Simulation summary

Within r²SCAN on HSE06 geometries, iron substituting for hafnium in monoclinic HfO2 (charge -2, spin 2, about C1 symmetry, nucleus: O with 2 Hf at 1.98 to 2.05 Å and 1 Fe at 2.09 Å, 2.09 Å from the atom with the most spin) (remark: in a test radical the isotropic part was over 25% off the all-electron value) is found to have an a_iso(¹⁷O) of -11.4 MHz and an anisotropic part b of the ¹⁷O hyperfine interaction (A∥ = a_iso + 2b) of -1.63 MHz.

A Zn atom (bonded to 4 O and 1 H; to 5 O without the defect; 1.70 Å from the defect) at an O vacancy holding two H (charge +2; as one H on metal and a hydroxyl; the missing O was bonded to 2 In and 2 Zn; nearest metals Zn at 1.7 Å, Zn at 1.9 Å, In at 2.9 Å, In at 3.4 Å and Ga at 3.5 Å) in a-InGaZnO4 obtained at a quenching rate of 270 K ps⁻¹ was studied in r²SCAN (remark: such values missed their lab check; a learned potential made the glass; includes a lasting rearrangement of the glass), where its ⁶⁷Zn NQCC (C_Q) equals -13.6 MHz and its asymmetry parameter of the nuclear quadrupole interaction equals 0.86.

Within scalar-relativistic CCSD(T), a single gas-phase pair of neutral H and Pt atoms (lowest electronic state found, classical scattering by the repulsive part of the potential, by centre-of-mass energy) (remark: not checked against measurements) is found to have a transport cross section at 100 eV of 1.16 Å², a transport cross section at 300 eV of 0.592 Å², a transport cross section at 1000 eV of 0.232 Å² and a transport cross section at 3000 eV of 0.0859 Å².

Within rev-vdW-DF2//r²SCAN+rVV10, the reaction Ca(hfac)* + F* + Hhfac(g) → Ca(hfac)2* + HF(g) at a top Ca atom (originally bonded to 7 F) on CaF2(111) (1.52 nm² cell) (remark: not checked against measurements) is found to have a ΔE_uptake of the ligand of 0.01 eV.

the gas-phase reaction Ru(C4H6)(CO)3 → Ru(C4H6)(CO)2 + CO (C4H6: butadiene) was studied in a collision-limit estimate on ωB97M-V//PBE0-D3(BJ) (remark: not checked against measurements), where its log10(k∞,max/s⁻¹) at 200 °C equals 0.9, its log10(k∞,max/s⁻¹) at 300 °C equals 3.9 and its log10(k∞,max/s⁻¹) at 400 °C equals 6.1.

The reaction PH3(g) → PH2* + H* (dissociative adsorption) at the two atoms of one dimer (bare Si and bare Si) on clean silicon (001) 2×1 surface with one arsenic atom just beneath the site (2.36 nm² cell) was studied in r²SCAN+rVV10 (remark: this method missed its lab check on barriers), where its ΔE‡ (from the adsorbed state) equals 0.79 eV, its ΔE‡ measured from the infinitely separated reactants equals -0.46 eV and its barrier for the reverse reaction equals 1.73 eV.

Within a collision-limit estimate on ωB97M-V//PBE0-D3(BJ), the gas-phase reaction AlH3(NH2Me) → AlH3 + MeNH2 (remark: not checked against measurements) is found to have a log10(k∞,max/s⁻¹) at 200 °C of 3.2, a log10(k∞,max/s⁻¹) at 300 °C of 5.6 and a log10(k∞,max/s⁻¹) at 400 °C of 7.3.

Within rev-vdW-DF2, atomic Cl adsorbed on Si-terminated tetragonal MoSi2(112) precovered with 3.2 Cl per nm² (1.24 nm² cell) is found to have a smallest bond length between Cl of the adsorbate and Si of the surface of 2.09 Å.